Calculated properties

With GGA-PBE, we obtain for LiAlSn2As4 (No. 82) (external pressure of 3 GPa) a hole eff. mass (directional harmonic avg.) of 0.178 m0.